Zr2Ge [P4/nmm, No. 129], (001)-oriented surface, 7.7 Å slab by PBEsol -> DOS near E_F (about ±0.2 eV) 1.433 states/eV per atom
RuMoNb3 [Cmcm, No. 63], (010)-oriented surface, 16.1 Å slab by HSE06 -> DOS near E_F (about ±0.2 eV) 0.596 states/eV per atom
Cu3SrGe2 [C2/m, No. 12], (110)-oriented surface, 7.8 Å slab by r2SCAN+D3(BJ)-ATM -> DOS near E_F (about ±0.2 eV) 0.438 states/eV per atom
PtIrW2 [P4/mmm, No. 123], (110)-oriented surface, 5.8 Å slab by HSE12s (remark: doubtful) -> DOS near E_F (about ±0.2 eV) 0.688 states/eV per atom